DFT (r2SCAN) run on Ca5LaPt6 (Cmmm) finished: interband ε2 (3 eV) = 7.1, interband ε2 (5 eV) = 6.1
DFT (r2SCAN) run on V4InGeC2 (P-6m2) finished: colour CIELAB (L*) = 77, colour CIELAB (a*) = 2, colour CIELAB (b*) = 5, colour CIELAB (C*) = 6
DFT (r2SCAN) run on Cs2RbAu3 (P4/mmm) finished: field gradient Vzz (Cs) = -0.96 ×10²¹ V/m², field gradient's asymmetry (Cs) = 0.00, quadrupole coupling size (Cs) = 0.079 MHz, highest NQR line (Cs) = 0.017 MHz, field gradient Vzz (Rb) = 1.42 ×10²¹ V/m², field gradient's asymmetry (Rb) = 0.00
r²SCAN+rVV10 run on K2UO2I4 (C2/m) finished: hole mass (along b) = 1.1 m_e, hole mass (at 19° from a) = 1.6 m_e, hole mass (at 19° from the normal to the ab plane) = 1.9 m_e
r²SCAN+U run on SrBiMn2O6 (I4mm) finished: log moment slope with log volume = 0.46, hydrostatic bulk modulus = 147 GPa
DFT (r2SCAN) run on HfMoZn4 (F-43m) finished: volume = 14.7 Å³ per atom
r²SCAN+rVV10 run on K4TlBr5 (I4/m) finished: field gradient Vzz (K) = -0.122 ×10²¹ V/m², field gradient's asymmetry (K) = 0.39, quadrupole coupling size (K) = 0.178 MHz, highest NQR line (K) = 0.091 MHz, field gradient Vzz (Tl) = -2.15 ×10²¹ V/m², field gradient's asymmetry (Tl) = 0.00
DFT (r2SCAN) run on W2Ir5Pt (Amm2) finished: interband ε2 (0.5 eV) = 111, interband ε2 (0.75 eV) = 58, interband ε2 (1 eV) = 37, interband ε2 (1.25 eV) = 34, interband ε2 (1.5 eV) = 29, interband ε2 (2 eV) = 29